AgAl3 in C2/m, In substitutional on Ag, 1 in 9 by r2SCAN (remark: doubtful: it includes the strain energy of another functional's geometry) → substitution energy 0.70 eV
Sn2SiGeO8 in Pm by r2SCAN (remark: doubtful: it includes the strain energy of another functional's geometry) → formation energy -2.03 eV per atom
AlB2-type B2Mn in P6/mmm, neutral B vacancy, 24-atom cell, B-rich by LDA (remark: doubtful: it includes the strain energy of another functional's geometry) → formation energy 0.99 eV
CdHg7Zn2Te10 in P1 by PBEsol → volume 33.1 Å³ per atom
B2 AlNi, Zn substitutional on Ni, 1 in 16 by PBEsol → density of states within about 0.4 eV of the Fermi level 0.392 states/eV per atom
NaCl-type SbY by r2SCAN+rVV10 → computed band gap 0.00 eV
CdHgSe2 in P3m1 by HSE06 → computed widest gap near the Fermi level 0.584 eV, computed gap between filled and empty levels 0.584 eV
Ag3Li in P6_3/mmc, under +3% of biaxial strain in the (0001) plane by PBEsol (remark: doubtful) → density of states within about 0.4 eV of the Fermi level 0.257 states/eV per atom